Compound & Symmetry & Case & Method & Remark & Result \\
\hline
m-ZrO$_{2}$ & - & defect pair of the O self-interstitial and a Si atom occupying a Zr lattice site (O$_{\mathrm{i}}$–Si$_{\mathrm{Zr}}$), defect charge -2, O site with CN = 3, host d(O–Zr) = 2.05–2.16 Å & DFT-r2SCAN & - & Bader charge of one O atom 0.5 Å from the defect center -1.32 e; Bader charge of one Zr atom 1.7 Å from the defect center 2.64 e; Bader charge of one O atom 2.2 Å from the defect center -1.46 e; Bader charge of one O atom 2.3 Å from the defect center -1.35 e; Bader charge of one O atom 2.4 Å from the defect center -1.32 e; average net Bader charge of 2 zirconium atoms at a distance of 2.4 Å from the defect centre 2.65 e \\
clean ($\bar{1}$11)-oriented monoclinic HfO$_{2}$ surface & - & O atom (in HO2; bonded to O, and to 2 Hf of the surface) of reacted H2O2 (split into HO2 (on Hf) and H (on O)), at a coverage of 0.76/nm² & r2SCAN on r2SCAN+rVV10 geometries & other products may be lower; less sure, as electrons probably drifted into a level that the hole pulls down & QTAIM charge of O in the presence of the core hole, including the hole's charge -0.34 e; increase in the adsorbate's Bader electron population with the core hole (an overestimate of the charge transfer) 0.41 \\
α-quartz SiO$_{2}$ & - & defect pair of a Sn atom occupying a Si lattice site and a F atom occupying an O lattice site (Sn$_{\mathrm{Si}}$–F$_{\mathrm{O}}$), charge +1, atom: O with 1 Si at 1.63 Å and 1 Sn at 1.91 Å, 1.8 Å from the defect & DFT-r2SCAN & - & ground-state q$_{Bader}$(O) -1.37 e; defect-induced change in the Bader charge on oxygen 0.25 e \\
bare Mo(110) & - & O atom (in C5O5W; bonded to C; one of 2 alike) of the adsorbed product of the step W(CO)6 → W(CO)5* + CO*, coverage 0.89 per nm² & r2SCAN on r2SCAN+rVV10 geometries & the product may have lower forms & Bader atomic charge q(O) in the electronic ground state -1.13 e; QTAIM charge of O in the presence of the core hole, including the hole's charge -0.73 e; increase in the adsorbate's Bader electron population with the core hole (an overestimate of the charge transfer) 0.93 \\
cubic Y2O3 & Ia-3 & Sn on Y's site, charge +1, on the Y site with 6 O at 2.28 Å & DFT-r2SCAN & - & average net Bader charge of 6 oxygen atoms at a distance of 2.1 Å from the defect centre -1.42 e; average net Bader charge of 6 yttrium atoms at a distance of 3.5 Å from the defect centre 2.20 e; average net Bader charge of 3 yttrium atoms at a distance of 4.0 Å from the defect centre 2.20 e \\
p(2×2) asymmetric-dimer reconstruction of clean Si(100) & - & O atom (in C5O5W; bonded to C; O-C 1.14 Å) of reacted W(CO)6 (split into C5O5W (on Si) and CO (on Si)), at a coverage of 0.85/nm² & r2SCAN on r2SCAN+rVV10 geometries & other products may be lower; less sure, as electrons probably drifted into a level that the hole pulls down & QTAIM charge of O in the presence of the core hole, including the hole's charge -0.69 e; increase in the adsorbate's Bader electron population with the core hole (an overestimate of the charge transfer) 0.41 \\
pair of W(110) electrodes separated by amorphous HfO$_{2}$ & - & O atom (bonded to 1 Hf at 2.04 Å and 3 W at 2.09 to 2.16 Å; 1.2 Å outside the electrode's outer plane) in a stack & DFT-r2SCAN & one small model of the interface; the stack has a lower, rebuilt form & net atomic charge of O from Bader analysis of the ground state -1.33 e \\
a-HfO$_{2}$/a-SiO$_{2}$ between TiN(001) electrodes with 1.7 extra O atoms per nm² & - & O atom (bonded to 3 Hf at 2.07 to 2.19 Å; 4.3 Å into the amorphous HfO2 from the electrode's outer plane) in a stack & DFT-r2SCAN & one small model of the interface & net atomic charge of O from Bader analysis of the ground state -1.34 e; electron accumulation on the atom upon its core ionization, counted over bands within approx. 1 eV of the Fermi level 0.00 \\
β-Si3N4 & P63/m & interstitial O next to interstitial O, charge -2, on the N site with 3 Si at 1.73 to 1.74 Å, atom: O with 3 Si at 1.67 to 2.00 Å, part of the defect & DFT-r2SCAN & - & ground-state q$_{Bader}$(O) -1.64 e \\
non-crystalline HfO$_{2}$ confined between the (001) faces of two TiN electrodes & - & O atom (bonded to 2 Hf at 1.98 to 2.04 Å and 1 Ti at 2.22 Å; 2.2 Å into the amorphous HfO2 from the electrode's outer plane) in a stack & DFT-r2SCAN & one small model of the interface; the stack has a lower, rebuilt form & net atomic charge of O from Bader analysis of the ground state -1.33 e; electron accumulation on the atom upon its core ionization, counted over bands within approx. 1 eV of the Fermi level 0.00 \\
gaseous ethylene glycol & - & O atom (bonded to H and C; O-C 1.43 Å), gas phase, single molecule & r2SCAN on r2SCAN+rVV10 geometries & - & Bader atomic charge q(O) in the electronic ground state -1.17 e; QTAIM charge of O in the presence of the core hole, including the hole's charge -0.67 e \\
SiC & #216 & Si-site O at the (111) ESF, q = 0 & DFT-r2SCAN & - & Bader charge of O at the site nearest the fault plane -0.85 e; nearest-neighbour distance of O at the site closest to the fault plane 1.55 Å; Bader charge of O far from the fault -0.85 e; shortest bond length of O in the bulk-like region away from the fault 1.551 Å; relaxation volume at a bulk-like site far from the fault plane 1.1 Å^3 \\
InGaZnO4 & P2/m & vacancy of O, Ga and Zn ordered in rows, charge +2, on the O site with 1 Ga at 1.94 Å and 3 In at 2.21 to 2.23 Å & DFT-r2SCAN & - & average net Bader charge of 4 oxygen atoms at a distance of 3.3 Å from the defect centre -1.28 e; Bader charge of one O atom 3.4 Å from the defect center -1.26 e; Bader charge of one O atom 3.5 Å from the defect center -1.26 e; Bader charge of one O atom 4.1 Å from the defect center -1.30 e; Bader charge of one Ga atom 5.1 Å from the defect center 1.89 e; average net Bader charge of 2 oxygen atoms at a distance of 5.2 Å from the defect centre -1.29 e \\
α-Al2O3 & R-3c & interstitial Au, charge +1 & DFT-r2SCAN & - & Bader charge of one O atom 3.3 Å from the defect center -1.69 e; Bader charge of one O atom 3.4 Å from the defect center -1.51 e; Bader charge of one Al atom 3.8 Å from the defect center 2.51 e; Bader charge of one O atom 4.0 Å from the defect center -1.67 e \\
bare (101) surface of anatase TiO$_{2}$ & - & surface O atom (bonded to H and 2 Ti; donating an H bond to Br; level with the adsorbate-free surface's top heavy atom) beside reacted HBr (split into Br (on Ti) and H (on O)), at a coverage of 0.86/nm² & r2SCAN on r2SCAN+rVV10 geometries & other products may be lower & Bader atomic charge q(O) in the electronic ground state -1.25 e; QTAIM charge of O in the presence of the core hole, including the hole's charge -0.80 e \\
bare TiN(100) & - & O atom (bonded to C; O-C 1.14 Å) of intact adsorbed W(CO)6, coverage 0.86 per nm² & r2SCAN on r2SCAN+rVV10 geometries & a charge-transfer final state, so the main line may lie higher & QTAIM charge of O in the presence of the core hole, including the hole's charge -0.74 e; increase in the adsorbate's Bader electron population with the core hole (an overestimate of the charge transfer) 0.96 \\
pristine GaN(10$\bar{1}$0) & - & O atom (in Cl2MoO2; bonded to Mo) of reacted MoO2Cl2 (split into ClMoO2 (on Ga and N) and Cl (on Ga)), at a coverage of 1.01/nm² & r2SCAN on r2SCAN+rVV10 geometries & other products may be lower; less sure, as electrons probably drifted into a level that the hole pulls down & QTAIM charge of O in the presence of the core hole, including the hole's charge -0.50 e; increase in the adsorbate's Bader electron population with the core hole (an overestimate of the charge transfer) 0.45 \\
p(2×2)-O/Ir(111) (0.25 ML, fcc hollow) & - & O atom (bonded to C and Mo) of intact adsorbed Mo(CO)6, at a coverage of 0.98/nm² & r2SCAN on r2SCAN+rVV10 geometries & partly dissociated, with a bond stretched by over 18%; at best metastable, as a reacted form is lower; a bond of the surface opens & Bader atomic charge q(O) in the electronic ground state -1.20 e; QTAIM charge of O in the presence of the core hole, including the hole's charge -0.75 e; increase in the adsorbate's Bader electron population with the core hole (an overestimate of the charge transfer) 0.98 \\
amorphous SiO2 between Mo(110) electrodes with 1.8 more O per nm² & - & O atom (bonded to 1 Si at 1.65 Å and 3 Mo at 2.17 to 2.44 Å; 1.5 Å into the amorphous SiO2 from the electrode's outer plane) in a stack & DFT-r2SCAN & one small model of the interface; the stack has a lower, rebuilt form & net atomic charge of O from Bader analysis of the ground state -1.50 e; electron accumulation on the atom upon its core ionization, counted over bands within approx. 1 eV of the Fermi level -0.01 \\
clean Rh(111) surface & - & O atom (bonded to C; O-C 1.19 Å) of intact adsorbed dicobalt hexacarbonyl tert-butylacetylene, at a coverage of 1.01/nm² & r2SCAN on r2SCAN+rVV10 geometries & at best metastable, as a reacted form is lower & Bader atomic charge q(O) in the electronic ground state -1.16 e; QTAIM charge of O in the presence of the core hole, including the hole's charge -0.77 e; increase in the adsorbate's Bader electron population with the core hole (an overestimate of the charge transfer) 0.88 \\
clean bixbyite In$_{2}$O$_{3}$(111) surface & - & O atom (in ClMoO2; bonded to Mo, and to In of the surface; one of 2 alike) of reacted MoO2Cl2 (split into ClMoO2 (on In and O) and Cl (on In)), at a coverage of 0.56/nm² & r2SCAN on r2SCAN+rVV10 geometries & other products may be lower & Bader atomic charge q(O) in the electronic ground state -0.95 e; QTAIM charge of O in the presence of the core hole, including the hole's charge -0.62 e; increase in the adsorbate's Bader electron population with the core hole (an overestimate of the charge transfer) 0.35 \\
HfZrO4 & Pc & Si on Hf's site, polar orthorhombic phase, Hf and Zr in alternate (001) planes, charge 0, atom: O with 1 Si at 1.71 Å, 2 Zr at 2.17 to 2.37 Å and 1 Hf at 2.22 Å, 1.7 Å from the defect & DFT-r2SCAN & - & ground-state q$_{Bader}$(O) -1.51 e; defect-induced change in the Bader charge on oxygen -0.19 e \\
bare NiAl(110) & - & O atom (bonded to H and C) of intact adsorbed EtCOOH, coverage 1.08 per nm² & r2SCAN on r2SCAN+rVV10 geometries & - & Bader atomic charge q(O) in the electronic ground state -1.24 e; QTAIM charge of O in the presence of the core hole, including the hole's charge -0.79 e; increase in the adsorbate's Bader electron population with the core hole (an overestimate of the charge transfer) 0.70 \\
rutile SnO$_{2}$ & - & Si atom occupying a Sn lattice site (Si$_{\mathrm{Sn}}$), q = 0 & DFT-r2SCAN & - & average net Bader charge of 4 oxygen atoms at a distance of 3.8 Å from the defect centre -1.28 e \\
hydroxyl-covered hexagonal La$_{2}$O$_{3}$(0001) bearing 10.0 OH groups per square nanometer & - & surface O atom (bonded to 3 La, and to Hf of the adsorbate; 0.9 Å below the adsorbate-free surface's top heavy atom) beside the adsorbed product of the step O-H* + HfCl4 → O-HfCl3* + HCl, at a coverage of 0.83/nm² & r2SCAN on r2SCAN+rVV10 geometries & one of several forms of this termination; the surface is metastable, as it has a lower form; the product may have lower forms; a little less sure, as it converged slowly & QTAIM charge of O in the presence of the core hole, including the hole's charge -0.80 e \\
monoclinic Ga$_{2}$O$_{3}$ & - & defect pair of a H interstitial and a H interstitial (H$_{\mathrm{i}}$–H$_{\mathrm{i}}$), q = 0 & DFT-r2SCAN & - & Bader charge of one O atom 2.0 Å from the defect center -1.30 e; average net Bader charge of 2 gallium atoms at a distance of 2.0 Å from the defect centre 1.92 e; average net Bader charge of 2 oxygen atoms at a distance of 2.2 Å from the defect centre -1.30 e; average net Bader charge of 2 oxygen atoms at a distance of 2.3 Å from the defect centre -1.31 e; Bader charge of one O atom 2.4 Å from the defect center -1.29 e; average net Bader charge of 3 gallium atoms at a distance of 2.8 Å from the defect centre 1.99 e \\
Al$_{3}$Ru$_{2}$ & #139 & migration of the O interstitial, (001) in-plane diffusion, highest-lying saddle configuration, oxygen neighboured by 4 Al and 2 Ru & DFT-r2SCAN & - & Bader charge on O -1.69 e; O Bader volume 10.2 Å^3 \\
Ru(0001) with one hcp-bound O atom per four top-layer Ru atoms (2×2 periodicity) & - & surface O atom (bonded to 3 Ru, and to Hf of the adsorbate; 0.2 Å above the adsorbate-free surface's top heavy atom) beside intact adsorbed HfCl4, at a coverage of 0.99/nm² & r2SCAN on r2SCAN+rVV10 geometries & - & Bader atomic charge q(O) in the electronic ground state -1.07 e; QTAIM charge of O in the presence of the core hole, including the hole's charge -0.74 e \\
zinc-blende GaAs & F-43m & As on Ga's site next to O on As's site, charge +1, atom: O with 3 Ga at 1.99 to 2.00 Å, part of the defect & DFT-r2SCAN & - & ground-state q$_{Bader}$(O) -1.16 e \\
B4 ZnO & - & As atom occupying a Zn lattice site (As$_{\mathrm{Zn}}$), q = +1 & DFT-r2SCAN & - & average net Bader charge of 3 oxygen atoms at a distance of 1.8 Å from the defect centre -1.23 e; Bader charge of one O atom 2.7 Å from the defect center -1.26 e; average net Bader charge of 4 zinc atoms at a distance of 3.2 Å from the defect centre 1.27 e; average net Bader charge of 5 zinc atoms at a distance of 3.3 Å from the defect centre 1.27 e; average net Bader charge of 2 zinc atoms at a distance of 3.4 Å from the defect centre 1.28 e \\
ZrSiO4 & I41/amd & Al on Si's site, charge -1, atom: O with 1 Al at 1.73 Å and 2 Zr at 2.04 to 2.20 Å, 1.7 Å from the defect & DFT-r2SCAN & - & ground-state q$_{Bader}$(O) -1.42 e; defect-induced change in the Bader charge on oxygen 0.06 e \\
Si$_{2}$N$_{2}$O & #36 & N on the O site (N$_{\mathrm{O}}$), charge -1, atom: O with 2 Si at 1.63 Å, 3.4 Å from the defect & DFT-r2SCAN & - & ground-state q$_{Bader}$(O) -1.64 e; defect-induced change in the Bader charge on oxygen 0.00 e \\